DFT results

1. reaction Ru(chd)* + O* → Ru(cyclo[CH2CHCHCHCHCH])* + OH* on Ru(10-11), chd: 1,3-cyclohexadiene: rev-vdW-DF2 stretched C-H bond length in the TS geometry (bond breaking) 1.49 Å, H-O bond length in the transition state (forming bond) 1.25 Å, absolute value of the transition-state imaginary frequency, frozen slab 1389 cm⁻¹, q_ads(TS), net Bader charge -0.52 e, ZPE(TS) − ZPE(reactant state) -0.12 eV